1. amorphous In-Ga-Zn-O (In:Ga:Zn = 4:1:1), In atom (bonded to 5 O; 2.72 Å from the defect) at interstitial H (charge -1; as a hydroxyl; nearest metals In at 2.5 Å, Zn at 2.6 Å, In at 2.7 Å, In at 2.7 Å and In at 3.0 Å): LAK on r2SCAN geometries (remark: such values missed their lab check, which had only other elements; a learned potential made the glass; it may ionize in a larger cell; metals trap two of the electrons, and in HSE06 such forms are almost never as stable as charge +1) ¹¹⁵In quadrupolar coupling constant C_Q -334 MHz
2. low-density a-InGaZnO4 (ρ = 5.53 g/cm³), In atom (bonded to 5 O; 2.60 Å from the defect) at interstitial H (charge +1; as a hydroxyl; nearest metals In at 2.6 Å, In at 2.6 Å, In at 2.7 Å, Ga at 2.8 Å and Ga at 2.8 Å): LAK on r2SCAN geometries (remark: such values missed their lab check, which had only other elements; a learned potential made the glass; includes a lasting rearrangement of the glass) ¹¹⁵In quadrupolar coupling constant C_Q 248 MHz
3. amorphous In-Ga-Zn-O (In:Ga:Zn = 2:1:2), In atom (bonded to 6 O; 3.76 Å from the defect) at an O vacancy (charge +2; the missing O was bonded to 3 In; nearest metals In at 2.5 Å, In at 2.5 Å, In at 2.5 Å, In at 3.3 Å and Zn at 3.4 Å): r²SCAN (remark: such values missed their lab check, which had only other elements; a learned potential made the glass; includes a lasting rearrangement of the glass) ¹¹⁵In quadrupolar coupling constant C_Q -223 MHz, asymmetry η_Q of the quadrupole coupling tensor 0.76
4. amorphous indium zinc oxide with an atomic In:Zn ratio of 5:1, In atom (bonded to 6 O at 2.04 to 2.39 Å), defect-free, quenched sample 1: r2SCAN with semicore states (remark: such values missed their lab check, which had only other elements; a learned potential made the glass; the sign means little, as η is near 1) ¹¹⁵In quadrupolar coupling constant C_Q -242 MHz
5. amorphous In-Ga-Zn-O (In:Ga:Zn = 3:1:2), In atom (bonded to 5 O; to 6 O without the defect; 2.95 Å from the defect) at interstitial H (charge -1; as a hydroxyl; nearest metals In at 2.3 Å, In at 2.4 Å, In at 2.4 Å, In at 2.8 Å and In at 2.9 Å): HSE06 on r2SCAN geometries (remark: such values missed their lab check, which had only other elements; a learned potential made the glass; it may ionize in a larger cell; metals trap two of the electrons, and in HSE06 such forms are almost never as stable as charge +1) ¹¹⁵In quadrupolar coupling constant C_Q 282 MHz
6. amorphous In-Ga-Zn oxide (In:Ga:Zn = 2:1:1), In atom (with a share of the trapped electrons; neighbours O at 2.16, 2.17 and 2.38 Å; nearest metal Zn at 2.71 Å; 5.19 Å from the defect) at interstitial H (charge -1; as a hydroxyl; nearest metals In at 2.5 Å, In at 2.7 Å, Zn at 2.8 Å, Zn at 2.8 Å and In at 2.9 Å): HSE06 on r2SCAN geometries (remark: such values missed their lab check, which had only other elements; a learned potential made the glass; the structure isn't a minimum in HSE06; metals trap two of the electrons, and in HSE06 such forms are almost never as stable as charge +1; includes a lasting rearrangement of the glass) ¹¹⁵In quadrupolar coupling constant C_Q 406 MHz, asymmetry η_Q of the quadrupole coupling tensor 0.77
7. amorphous In-Ga-Zn-O (In:Ga:Zn = 5:1:3), In atom (bonded to 6 O; 4.00 Å from the defect) at an O vacancy (charge +2; the missing O was bonded to 3 In and 1 Ga; nearest metals In at 2.3 Å, In at 2.3 Å, Ga at 2.5 Å, In at 2.6 Å and In at 3.4 Å): LAK on r2SCAN geometries (remark: such values missed their lab check, which had only other elements; a learned potential made the glass) ¹¹⁵In quadrupolar coupling constant C_Q -120 MHz
8. amorphous In-Ga oxide (In:Ga = 1:1), In atom (bonded to 5 O; 3.85 Å from the defect) at an O vacancy (charge 0; the missing O was bonded to 2 In and 1 Ga; nearest metals Ga at 1.5 Å, In at 1.7 Å, In at 2.7 Å, Ga at 3.1 Å and Ga at 3.2 Å): LAK on r2SCAN geometries (remark: such values missed their lab check, which had only other elements; a learned potential made the glass) ¹¹⁵In quadrupolar coupling constant C_Q -184 MHz